| Compound | Symmetry | Functional | NN Si–Se separation [Å] | NN Cs–Se separation [Å] |
|---|---|---|---|---|
| Cs$_{2}$SiSe$_{3}$ | C2/m | r2SCAN+rVV10 | 2.22 | 3.53 |